Relaxed structures from a DFT study of an O vacancy near the interface of HfO2 on GaN(0001)

They can include metastable forms and reference structures, such as a clean host or a free molecule. Learned potentials proposed many of the starting structures, and made any amorphous part.

A periodic cell (Ga75H4Hf36N75O72, charge +1, net moment 1 μB), relaxed in HSE06:
262
Lattice="11.4785 0 0 -0.4415 11.47 0 0.3635 -0.1144 23.3649" pbc="T T T"
N 6.709 0.439 0.079
N 0.56 1.626 0.141
N 8.916 2.624 0.051
N 5.764 3.418 0.061
N 2.549 4.01 0.123
N 10.935 4.734 0.139
N 4.865 6.417 0.125
N 10.243 7.887 0.092
N 0.974 10.278 0.118
N 1.83 7.055 0.185
N 6.994 8.655 0.206
N 4.152 9.365 0.218
N 3.64 1.009 0.316
N 7.989 5.659 0.26
N 9.318 10.951 0.318
Ga 4.355 4.598 0.73
Ga 0.541 8.453 0.72
Ga 8.814 9.098 0.724
Ga 8.47 0.865 0.791
Ga 5.373 1.654 0.845
Ga 10.699 2.929 0.804
Ga 7.53 3.812 0.78
Ga 1.229 5.286 0.808
Ga 9.811 6.125 0.828
Ga 2.782 10.621 0.757
Ga 2.228 2.23 0.891
Ga 3.542 7.635 0.926
Ga 5.831 10.097 0.851
Ga 6.621 6.879 0.952
Ga -0.352 11.421 0.976
N 8.454 0.775 2.75
N 7.56 3.824 2.748
N 4.429 4.585 2.721
N 0.498 8.405 2.714
N 8.871 9.147 2.72
N 2.719 10.682 2.748
N 5.362 1.553 2.779
N 2.254 2.265 2.822
N 10.659 3.009 2.776
N 1.335 5.325 2.766
N 9.759 6.11 2.779
N 6.652 6.865 2.849
N 3.566 7.632 2.84
N 5.815 9.986 2.797
N -0.388 11.433 2.871
Ga 6.696 0.287 3.424
Ga 3.597 0.991 3.405
Ga 8.886 2.545 3.413
Ga 5.781 3.342 3.393
Ga 2.679 4.067 3.403
Ga 11.064 4.806 3.413
Ga 8.004 5.594 3.435
Ga 4.877 6.341 3.437
Ga 1.779 7.112 3.406
Ga 10.209 7.903 3.384
Ga 7.121 8.675 3.414
Ga 4.045 9.433 3.407
Ga 0.968 10.155 3.418
Ga 9.298 10.923 3.409
Ga 0.489 1.76 3.463
N 5.793 3.307 5.348
N 6.691 0.242 5.368
N 3.595 0.988 5.358
N 0.486 1.76 5.402
N 8.885 2.527 5.376
N 2.693 4.058 5.362
N 11.076 4.811 5.375
N 7.998 5.587 5.386
N 4.902 6.346 5.378
N 1.8 7.105 5.367
N 10.202 7.881 5.351
N 7.121 8.644 5.369
N 4.037 9.404 5.359
N 0.942 10.159 5.371
N 9.315 10.925 5.363
Ga 8.454 0.736 6.012
Ga 5.363 1.513 5.977
Ga 2.265 2.263 5.987
Ga 10.645 3.037 6.035
Ga 7.558 3.8 6.007
Ga 4.462 4.565 5.993
Ga 1.362 5.322 6.009
Ga 9.767 6.101 6.01
Ga 6.666 6.866 6.014
Ga 3.574 7.622 5.991
Ga 0.479 8.38 6.009
Ga 8.882 9.146 6.02
Ga 5.799 9.919 5.993
Ga 2.712 10.669 5.989
Ga 11.085 11.433 5.995
N 5.38 1.489 7.923
N 2.27 2.243 7.938
N 4.471 4.552 7.935
N 3.578 7.607 7.948
N 5.798 9.901 7.94
N 2.711 10.65 7.936
N 11.53 -0.033 7.952
N 8.464 0.712 7.969
N 10.652 3.028 8.011
N 7.565 3.783 7.968
N 1.366 5.308 7.978
N 9.763 6.086 7.973
N 6.661 6.858 7.979
N 0.469 8.371 7.964
N 8.885 9.141 7.98
Ga 3.616 0.966 8.526
Ga 6.69 0.2 8.575
Ga 0.514 1.734 8.592
Ga 8.877 2.49 8.594
Ga 5.782 3.273 8.565
Ga 2.718 4.026 8.555
Ga 11.074 4.827 8.639
Ga 7.994 5.582 8.587
Ga 4.886 6.327 8.6
Ga 1.812 7.109 8.576
Ga 10.185 7.861 8.642
Ga 7.117 8.651 8.623
Ga 4.043 9.385 8.582
Ga 0.935 10.162 8.558
Ga 9.348 10.911 8.637
N 6.711 0.175 10.521
N 3.656 0.94 10.455
N 5.777 3.26 10.51
N 2.741 3.984 10.496
N 7.968 5.57 10.544
N 1.796 7.105 10.531
N 4.046 9.375 10.536
N 0.936 10.165 10.499
N 0.543 1.736 10.582
N 8.869 2.463 10.582
N 11.066 4.821 10.648
N 4.858 6.307 10.572
N 10.178 7.844 10.609
N 7.111 8.66 10.578
N 9.381 10.908 10.607
Ga 5.409 1.464 11.123
Ga 2.37 2.197 11.07
Ga 10.652 3 11.095
Ga 7.528 3.774 11.054
Ga 1.434 5.269 11.1
Ga 6.644 6.877 11.101
Ga 0.47 8.403 11.098
Ga 2.713 10.65 11.082
Ga 8.446 0.636 11.178
Ga 4.455 4.508 11.228
Ga 3.554 7.619 11.174
Ga 9.688 6.092 11.321
Ga 8.875 9.13 11.335
Ga 5.774 9.918 11.26
Ga 11.142 11.411 11.252
O 1.975 5.325 12.842
O 5.494 1.285 12.94
H 8.857 9.207 12.891
O 2.632 10.778 12.912
O 2.559 1.98 12.961
O 10.564 2.677 12.973
O 7.511 3.708 12.959
O 6.409 6.9 12.953
O 0.643 8.54 12.978
O 0.429 0.027 13.124
O 8.358 0.56 13.106
O 4.695 4.279 13.089
O 9.251 6.139 13.122
O 3.432 7.835 13.062
O 5.67 9.94 13.141
Hf 1.612 6.96 13.846
Hf 0.776 1.983 13.872
Hf 8.724 2.442 13.906
Hf 4.009 0.754 14.022
Hf 6.432 5.171 14.023
Hf 5.163 8.102 14.174
Hf 1.155 10.089 14.293
O 0.009 5.957 14.721
Hf 6.954 11.05 14.659
O 4.853 6.186 14.761
O 1.603 3.556 14.853
Hf 3.659 4.346 14.869
Hf 9.516 6.052 15.041
O 6.893 8.932 15.001
O 9.28 3.906 15.136
O 2.488 5.962 15.427
O 2.771 10.757 15.357
O 5.568 0.3 15.497
O 1.157 0.997 15.535
O 7.683 1.675 15.479
O 3.845 2.248 15.522
O 1.469 8.266 15.488
O 7.521 5.95 15.591
O 5.655 3.997 15.652
O 11.238 10.024 15.737
O 8.611 10.746 15.87
O 4.204 8.517 16.028
Hf 0.777 4.828 16.257
O 9.674 7.793 16.289
Hf 11.034 0.209 16.7
Hf 5.928 2.164 16.697
Hf 7.941 8.952 16.679
Hf 4.155 10.426 16.849
O 10.185 5.104 16.948
Hf 2.945 7.199 17.004
Hf 2.397 2.084 17.111
Hf 9.366 3.136 17.073
O 2.64 4.199 17.055
Hf 0.022 8.524 17.146
O 6.251 10.178 17.116
O 0.194 3.11 17.185
O 4.591 5.878 17.308
O 7.426 3.498 17.445
Hf 6.598 5.516 17.427
O 0.806 6.502 17.462
O 3.554 0.491 17.813
O 6.884 7.521 17.837
O 2.026 8.903 17.898
O 1.009 0.883 18.024
O 9.874 1.382 17.993
O 10.619 10.162 18.135
O 4.384 2.762 18.176
O 6.137 0.911 18.333
O 8.189 9.554 18.693
Hf 3.757 4.68 18.79
Hf 10.37 5.773 18.846
O 8.411 5.879 18.762
O 4.426 9.844 18.827
O 3.018 6.677 19.066
O 10.656 7.729 19.107
Hf 6.387 10.562 19.139
Hf 11.548 2.25 19.204
O 5.798 4.832 19.241
O 1.986 3.157 19.294
O 10.114 3.757 19.33
Hf 4.37 1.085 19.661
Hf 7.806 7.615 19.73
Hf 2.857 8.927 19.741
Hf 9.68 10.468 19.916
O 8.381 0.156 20.402
O 11.335 0.599 20.408
O 6.412 8.932 20.454
O 2.431 10.702 20.471
O 5.764 0.035 20.747
O 5.575 2.47 20.728
O 1.412 7.944 20.922
O 9.07 8.69 20.93
O 3.85 4.684 20.952
O 1.274 5.237 21.006
O 10.041 5.906 20.996
O 2.846 1.568 21.147
O 4.031 7.929 21.098
O 11.574 2.913 21.23
O 7.953 3.437 21.199
Hf 6.125 4.382 21.154
O 6.842 6.454 21.175
O 11.179 9.862 21.213
Hf 10.891 7.834 21.302
Hf 7.143 1.319 21.491
Hf 2.064 3.427 21.467
Hf 2.678 6.465 21.506
Hf 1.436 -0.053 21.616
Hf 9.961 3.962 21.631
Hf 5.76 8.043 22.103
H 8.235 5.785 22.638
H 3.973 0.996 22.667
H 9.774 10.854 22.673

A periodic cell (Ga75H4Hf36N75O72), relaxed in HSE06:
262
Lattice="11.4785 0 0 -0.4415 11.47 0 0.3635 -0.1144 23.3649" pbc="T T T"
N 6.715 0.433 0.076
N 0.564 1.621 0.15
N 8.917 2.615 0.053
N 5.77 3.419 0.064
N 2.556 4.005 0.133
N 10.937 4.741 0.141
N 4.871 6.415 0.131
N 10.249 7.885 0.086
N 0.979 10.277 0.116
N 1.839 7.056 0.184
N 6.997 8.651 0.211
N 4.157 9.364 0.219
N 3.646 1.007 0.318
N 7.993 5.659 0.266
N 9.323 10.945 0.314
Ga 4.359 4.596 0.729
Ga 0.546 8.451 0.711
Ga 8.819 9.092 0.714
Ga 8.476 0.862 0.787
Ga 5.38 1.652 0.837
Ga 10.697 2.93 0.787
Ga 7.543 3.808 0.771
Ga 1.233 5.286 0.801
Ga 9.814 6.127 0.827
Ga 5.835 10.095 0.847
Ga 2.785 10.619 0.753
Ga 2.231 2.227 0.892
Ga 3.547 7.634 0.924
Ga 6.624 6.875 0.953
Ga -0.347 11.416 0.973
N 8.456 0.77 2.749
N 7.562 3.822 2.746
N 4.431 4.584 2.722
N 0.5 8.404 2.711
N 8.873 9.144 2.716
N 2.721 10.68 2.747
N 5.364 1.55 2.775
N 2.256 2.263 2.824
N 10.662 3.008 2.769
N 1.338 5.325 2.764
N 9.761 6.11 2.779
N 3.568 7.631 2.84
N 5.817 9.984 2.797
N 6.653 6.863 2.852
N -0.387 11.429 2.869
Ga 6.697 0.285 3.421
Ga 3.6 0.988 3.403
Ga 8.89 2.543 3.405
Ga 5.784 3.339 3.389
Ga 2.68 4.066 3.399
Ga 11.067 4.804 3.407
Ga 8.006 5.592 3.431
Ga 4.878 6.339 3.436
Ga 1.78 7.11 3.404
Ga 10.211 7.903 3.382
Ga 7.124 8.673 3.411
Ga 4.046 9.431 3.406
Ga 0.97 10.153 3.416
Ga 9.3 10.919 3.405
Ga 0.489 1.758 3.457
N 5.791 3.304 5.344
N 10.201 7.882 5.349
N 6.689 0.239 5.364
N 3.593 0.986 5.356
N 0.485 1.758 5.397
N 8.885 2.525 5.369
N 2.692 4.056 5.358
N 11.077 4.811 5.37
N 7.997 5.585 5.382
N 4.901 6.344 5.376
N 1.799 7.105 5.367
N 7.121 8.643 5.368
N 4.037 9.402 5.359
N 0.942 10.158 5.37
N 9.315 10.921 5.36
Ga 8.453 0.733 6.007
Ga 5.361 1.51 5.976
Ga 2.264 2.262 5.985
Ga 10.645 3.036 6.029
Ga 7.557 3.797 6.001
Ga 4.459 4.563 5.992
Ga 1.363 5.32 6.01
Ga 9.767 6.1 6.004
Ga 6.665 6.864 6.013
Ga 3.574 7.621 5.993
Ga 0.479 8.379 6.009
Ga 8.881 9.145 6.022
Ga 5.798 9.917 5.995
Ga 2.71 10.668 5.991
Ga 11.083 11.432 5.994
N 11.524 -0.033 7.95
N 5.374 1.484 7.919
N 2.267 2.245 7.934
N 4.466 4.551 7.932
N 3.577 7.605 7.949
N 5.794 9.897 7.941
N 2.705 10.65 7.936
N 8.459 0.706 7.959
N 10.652 3.029 7.999
N 7.56 3.78 7.957
N 1.367 5.307 7.978
N 9.76 6.089 7.964
N 6.657 6.854 7.974
N 0.467 8.371 7.964
N 8.881 9.141 7.982
Ga 3.608 0.967 8.532
Ga 6.687 0.197 8.577
Ga 0.512 1.735 8.593
Ga 8.875 2.485 8.581
Ga 5.775 3.27 8.559
Ga 2.718 4.022 8.568
Ga 11.071 4.83 8.632
Ga 7.991 5.579 8.582
Ga 4.885 6.323 8.609
Ga 1.81 7.109 8.579
Ga 10.182 7.861 8.645
Ga 7.112 8.644 8.629
Ga 4.038 9.384 8.587
Ga 0.929 10.164 8.562
Ga 9.342 10.912 8.642
N 6.704 0.171 10.521
N 3.64 0.944 10.457
N 5.766 3.252 10.493
N 2.743 3.983 10.51
N 7.968 5.562 10.529
N 1.793 7.11 10.529
N 4.035 9.374 10.537
N 0.925 10.17 10.502
N 0.535 1.74 10.573
N 8.87 2.454 10.55
N 11.06 4.832 10.631
N 4.856 6.302 10.577
N 10.173 7.846 10.61
N 7.105 8.646 10.581
N 9.37 10.911 10.611
Ga 7.523 3.758 11.037
Ga 5.398 1.462 11.119
Ga 2.356 2.199 11.105
Ga 10.643 3.01 11.075
Ga 1.428 5.271 11.095
Ga 6.646 6.858 11.12
Ga 0.465 8.407 11.101
Ga 2.705 10.654 11.087
Ga 8.434 0.645 11.187
Ga 3.552 7.615 11.181
Ga 11.574 -0.048 11.26
Ga 4.467 4.501 11.256
Ga 9.676 6.091 11.321
Ga 8.867 9.13 11.335
Ga 5.768 9.911 11.265
O 1.939 5.333 12.838
O 5.453 1.257 12.929
O 10.556 2.766 12.949
O 7.505 3.659 12.89
H 8.852 9.214 12.892
O 2.608 10.787 12.912
O 2.519 1.978 12.983
O 6.436 6.834 12.965
O 0.642 8.552 12.98
O 0.398 0.054 13.133
O 8.333 0.581 13.119
O 4.742 4.261 13.106
O 9.226 6.175 13.121
O 3.438 7.809 13.07
O 5.675 9.898 13.128
Hf 0.703 2.003 13.93
Hf 8.779 2.429 13.94
Hf 1.599 6.963 13.85
Hf 3.978 0.774 14.032
Hf 6.588 5.105 14.09
Hf 5.189 8.041 14.168
Hf 1.147 10.105 14.301
O 11.462 5.948 14.709
Hf 6.962 11.033 14.684
O 4.898 6.136 14.757
O 1.646 3.539 14.874
Hf 3.734 4.375 14.881
Hf 9.486 6.089 15.049
O 6.868 8.944 14.993
O 8.737 4.12 15.055
O 2.79 10.73 15.346
O 2.496 5.972 15.419
O 5.579 0.291 15.498
O 1.229 0.966 15.539
O 7.712 1.679 15.549
O 3.907 2.275 15.542
O 1.445 8.268 15.498
O 7.469 6.238 15.649
O 5.728 4.024 15.688
O 11.218 10.039 15.73
O 8.587 10.689 15.89
O 4.205 8.485 16.036
Hf 0.793 4.812 16.233
O 9.689 7.788 16.335
Hf 11.041 0.253 16.671
Hf 5.944 2.154 16.722
Hf 7.891 8.871 16.681
O 10.163 4.993 16.84
Hf 4.163 10.414 16.839
Hf 9.305 3.061 16.9
Hf 2.945 7.19 17.009
Hf 2.403 2.103 17.099
O 2.664 4.219 17.064
O 6.247 10.155 17.12
Hf 0.012 8.552 17.151
O 0.273 3.146 17.25
O 4.592 5.884 17.319
Hf 6.607 5.527 17.431
O 7.414 3.481 17.483
O 0.741 6.474 17.468
O 3.563 0.483 17.801
O 6.823 7.539 17.94
O 2.024 8.884 17.906
O 1.016 0.904 18.021
O 9.883 1.429 17.974
O 10.641 10.189 18.134
O 4.386 2.751 18.2
O 6.145 0.891 18.345
O 8.427 5.891 18.682
O 8.208 9.535 18.684
Hf 3.764 4.674 18.799
Hf 10.381 5.767 18.755
O 4.43 9.84 18.831
O 2.998 6.66 19.079
O 10.634 7.731 19.103
Hf 6.402 10.535 19.138
Hf 11.551 2.277 19.198
O 2.008 3.187 19.331
O 5.803 4.838 19.253
O 10.186 3.831 19.42
Hf 4.377 1.063 19.654
Hf 2.862 8.931 19.743
Hf 7.852 7.595 19.752
Hf 9.695 10.468 19.9
O 8.392 0.156 20.384
O 11.341 0.605 20.395
O 6.45 8.93 20.474
O 2.437 10.711 20.458
O 5.591 2.46 20.731
O 5.779 0.022 20.75
O 1.42 7.95 20.919
O 3.848 4.694 20.963
O 9.997 5.955 20.953
O 9.084 8.719 20.951
O 1.244 5.246 21.072
O 4.041 7.933 21.095
O 2.861 1.562 21.157
O 7.974 3.448 21.199
Hf 6.143 4.369 21.154
O 6.863 6.444 21.184
O 11.203 9.864 21.194
O 11.597 2.889 21.257
Hf 10.897 7.832 21.282
Hf 7.159 1.308 21.48
Hf 2.073 3.425 21.464
Hf 2.678 6.465 21.497
Hf 1.435 -0.04 21.602
Hf 9.995 4.004 21.582
Hf 5.77 8.035 22.097
H 8.239 5.78 22.642
H 3.971 0.996 22.668
H 9.777 10.848 22.669

A periodic cell (Ga75H4Hf36N75O72, charge -1, net moment 1 μB), relaxed in HSE06:
262
Lattice="11.4785 0 0 -0.4415 11.47 0 0.3635 -0.1144 23.3649" pbc="T T T"
N 6.734 0.439 0.077
N 8.941 2.628 0.109
N 5.764 3.42 0.108
N 10.269 7.888 0.086
N 1.004 10.284 0.105
N 0.597 1.649 0.18
N 2.576 4.009 0.183
N 10.974 4.745 0.201
N 4.894 6.415 0.153
N 1.862 7.06 0.184
N 7.018 8.648 0.209
N 4.177 9.367 0.216
N 3.666 1.012 0.335
N 8.016 5.654 0.274
N 9.347 10.956 0.315
Ga 0.568 8.455 0.694
Ga 8.842 9.096 0.706
Ga 2.807 10.623 0.748
Ga 8.494 0.868 0.789
Ga 5.398 1.653 0.849
Ga 10.726 2.941 0.83
Ga 7.538 3.81 0.792
Ga 4.369 4.605 0.754
Ga 1.263 5.3 0.827
Ga 9.839 6.137 0.835
Ga 5.854 10.092 0.835
Ga 2.265 2.235 0.927
Ga 3.568 7.641 0.917
Ga 6.643 6.879 0.956
Ga -0.315 11.428 0.963
N 4.455 4.597 2.749
N 0.526 8.415 2.71
N 8.9 9.155 2.716
N 2.746 10.688 2.75
N 8.482 0.779 2.753
N 5.391 1.556 2.789
N 10.689 3.018 2.804
N 7.584 3.834 2.766
N 1.366 5.341 2.791
N 9.785 6.123 2.792
N 3.593 7.643 2.841
N 5.842 9.992 2.793
N 2.285 2.273 2.855
N 6.679 6.874 2.858
N -0.359 11.44 2.866
Ga 6.724 0.289 3.421
Ga 3.628 0.993 3.411
Ga 8.913 2.552 3.413
Ga 5.806 3.349 3.398
Ga 2.706 4.08 3.418
Ga 11.093 4.82 3.419
Ga 8.032 5.605 3.438
Ga 4.903 6.355 3.442
Ga 1.808 7.128 3.409
Ga 10.239 7.915 3.384
Ga 7.15 8.685 3.407
Ga 4.073 9.441 3.405
Ga 0.995 10.162 3.415
Ga 9.329 10.929 3.402
Ga 0.516 1.764 3.47
N 6.721 0.249 5.364
N 3.622 0.999 5.36
N 0.516 1.77 5.408
N 8.917 2.537 5.376
N 5.821 3.317 5.354
N 2.721 4.073 5.376
N 11.107 4.827 5.383
N 8.03 5.602 5.388
N 4.929 6.363 5.385
N 1.83 7.121 5.373
N 10.233 7.896 5.356
N 7.151 8.659 5.365
N 4.066 9.416 5.363
N 0.971 10.171 5.374
N 9.346 10.936 5.36
Ga 11.554 -0.024 5.999
Ga 8.482 0.747 6.009
Ga 5.392 1.518 5.972
Ga 2.294 2.276 5.989
Ga 10.677 3.051 6.037
Ga 7.591 3.812 5.999
Ga 4.492 4.58 5.997
Ga 1.392 5.339 6.019
Ga 9.799 6.114 6.016
Ga 6.697 6.882 6.01
Ga 3.599 7.637 6.001
Ga 0.512 8.392 6.015
Ga 8.91 9.161 6.02
Ga 5.829 9.93 5.998
Ga 2.741 10.684 5.995
N 5.406 1.493 7.908
N 2.301 2.267 7.932
N 7.606 3.799 7.947
N 4.508 4.571 7.937
N 5.827 9.912 7.945
N 2.739 10.677 7.938
N 11.557 -0.012 7.951
N 8.49 0.728 7.958
N 10.694 3.049 8.006
N 1.399 5.328 7.986
N 9.8 6.102 7.979
N 6.695 6.876 7.966
N 3.599 7.623 7.96
N 0.507 8.382 7.97
N 8.912 9.16 7.976
Ga 3.641 1 8.541
Ga 5.826 3.273 8.536
Ga 6.717 0.218 8.583
Ga 0.553 1.756 8.608
Ga 8.918 2.506 8.585
Ga 2.751 4.042 8.56
Ga 8.021 5.597 8.582
Ga 4.927 6.353 8.601
Ga 1.839 7.117 8.608
Ga 10.216 7.885 8.641
Ga 7.147 8.659 8.635
Ga 4.066 9.406 8.587
Ga 0.962 10.181 8.554
Ga 9.371 10.933 8.64
Ga 11.114 4.842 8.655
N 6.735 0.195 10.52
N 3.67 0.995 10.459
N 8.923 2.482 10.545
N 5.834 3.244 10.454
N 2.793 4.018 10.493
N 8 5.583 10.521
N 4.054 9.401 10.533
N 0.96 10.184 10.481
N 0.588 1.765 10.581
N 4.903 6.344 10.563
N 1.819 7.103 10.586
N 10.209 7.88 10.594
N 7.139 8.663 10.583
N 9.398 10.937 10.599
N 11.125 4.843 10.672
Ga 7.572 3.777 11.041
Ga 10.689 3.014 11.121
Ga 4.555 4.517 11.14
Ga 1.499 5.261 11.144
Ga 0.493 8.439 11.114
Ga 2.732 10.701 11.065
Ga 11.609 -0.032 11.235
Ga 8.469 0.681 11.187
Ga 5.428 1.479 11.159
Ga 2.401 2.248 11.167
Ga 6.692 6.88 11.162
Ga 3.588 7.645 11.188
Ga 9.718 6.121 11.289
Ga 8.899 9.159 11.332
Ga 5.795 9.932 11.252
O 2.535 10.964 12.847
O 7.529 3.688 12.882
O 2.111 5.246 12.942
H 8.869 9.262 12.887
O 5.438 1.23 12.956
O 2.582 2.311 13.036
O 10.588 2.754 12.986
O 4.855 4.217 12.959
O 9.246 6.29 13.046
O 6.428 6.855 12.998
O 0.65 8.599 12.98
O 0.385 0.038 13.092
O 8.339 0.647 13.091
O 3.407 7.839 13.066
O 5.664 9.911 13.095
Hf 1.544 7.009 13.881
Hf 0.656 1.844 14.023
Hf 8.797 2.502 13.987
Hf 3.957 0.757 14.124
Hf 6.527 5.066 14.129
Hf 5.135 7.983 14.196
Hf 1.243 10.161 14.334
Hf 3.412 4.316 14.358
O 4.731 6.019 14.625
O 11.413 5.972 14.62
Hf 6.868 11.081 14.57
O 8.612 4.26 15.028
Hf 9.396 6.257 14.987
O 6.77 9.025 14.969
O 1.496 3.369 15.125
O 3.111 10.364 15.13
O 2.003 0.79 15.155
O 4.061 2.47 15.423
O 2.412 5.881 15.405
O 7.636 1.696 15.474
O 1.429 8.26 15.459
O 5.56 0.297 15.554
O 7.385 6.458 15.648
O 5.935 4.111 15.796
O -0.126 10.181 15.795
O 8.509 10.733 15.846
O 4.273 8.301 16.141
Hf 0.675 4.888 16.243
O 9.677 7.972 16.219
Hf 10.639 0.222 16.587
Hf 5.98 2.19 16.691
O 9.988 5.296 16.726
Hf 7.752 8.749 16.658
Hf 4.19 10.306 16.841
Hf 2.547 2.094 16.894
Hf 9.283 3.261 16.913
Hf 2.934 7.052 17.032
Hf 0.002 8.596 17.142
O 2.419 4.194 17.245
O 6.225 10.085 17.171
Hf 6.555 5.454 17.438
O 4.534 5.784 17.357
O 0.751 6.548 17.421
O 0.83 1.327 17.544
O 7.412 3.442 17.588
O 3.519 0.406 17.695
O 11.286 3.761 17.697
O 9.796 1.552 17.925
O 2.08 8.852 17.871
O 6.801 7.481 17.991
O 10.669 10.229 18.145
O 4.302 2.687 18.164
O 6.117 0.871 18.345
O 8.233 9.497 18.645
O 8.412 5.797 18.709
Hf 3.675 4.582 18.838
Hf 10.378 5.601 18.777
O 4.423 9.865 18.884
O 2.96 6.605 19.132
O 10.568 7.626 19.079
Hf 11.502 2.346 19.194
Hf 6.422 10.508 19.157
O 5.757 4.772 19.258
O 1.932 3.177 19.485
Hf 4.363 0.973 19.606
O 10.022 3.765 19.679
Hf 7.914 7.527 19.745
Hf 2.862 8.887 19.724
Hf 9.699 10.446 19.892
O 11.447 0.568 20.242
O 8.408 0.145 20.375
O 2.414 10.701 20.379
O 6.49 8.896 20.464
O 5.542 2.413 20.729
O 5.781 -0.015 20.754
O 1.409 7.941 20.906
O 3.823 4.663 21
O 9.943 5.953 21.015
O 9.092 8.71 20.951
Hf 6.086 4.331 21.15
O 1.199 5.223 21.145
O 4.042 7.916 21.106
O 2.867 1.523 21.192
O 6.855 6.41 21.178
O 11.191 9.857 21.203
O 11.531 2.816 21.34
O 7.899 3.387 21.282
Hf 10.886 7.793 21.26
Hf 7.138 1.295 21.463
Hf 1.985 3.363 21.547
Hf 2.667 6.425 21.477
Hf 1.452 -0.053 21.56
Hf 9.934 3.976 21.685
Hf 5.788 8.01 22.07
H 3.972 1.017 22.686
H 8.249 5.78 22.652
H 9.802 10.844 22.669
